First-principles data

Si (Fd-3m) (under uniaxial compression along [100], all other stress components relaxed) was studied in r²SCAN, where its interatomic distance of the Si-Si neighbours stretched most by the load at 10% strain in compression equals 2.333 angstrom, its interatomic distance of the Si-Si neighbours stretched most by the load at 12% strain in compression equals 2.331 angstrom, its interatomic distance of the Si-Si neighbours stretched most by the load at 14% strain in compression equals 2.331 angstrom, its interatomic distance of the Si-Si neighbours stretched most by the load at 16% strain in compression equals 2.331 angstrom, its interatomic distance of the Si-Si neighbours stretched most by the load at 18% strain in compression equals 2.333 angstrom and its interatomic distance of the Si-Si neighbours stretched most by the load at 20% strain in compression equals 2.335 angstrom.

Within r²SCAN, MoSi2 (I4/mmm) (C11b structure, in tension along [100], other stresses relaxed) (remark: past the first instability in r2SCAN) is found to have a d(Si–Si) (most elongated Si–Si bond, tensile strain ε = 15%) of 2.752 angstrom, a d(Si–Si) (most elongated Si–Si bond, tensile strain ε = 16.4%) of 2.765 angstrom, a d(Si–Si) (most elongated Si–Si bond, tensile strain ε = 17.5%) of 2.774 angstrom, a d(Si–Si) (most elongated Si–Si bond, tensile strain ε = 18.1%) of 2.779 angstrom, a d(Si–Si) (most elongated Si–Si bond, tensile strain ε = 18.8%) of 2.782 angstrom and a d(Si–Si) (most elongated Si–Si bond, tensile strain ε = 20%) of 2.789 angstrom.

TiSi2 (Fddd) (C54, lattice parameters b < a < c, pure shear stress on (001) in the [010] direction) was studied in r²SCAN (remark: past the first instability in r2SCAN), where its Si–Si distance for the most elongated Si–Si neighbor pair under 24.5% shear strain equals 2.782 angstrom and its Si–Si distance for the most elongated Si–Si neighbor pair under 28% shear strain equals 2.836 angstrom.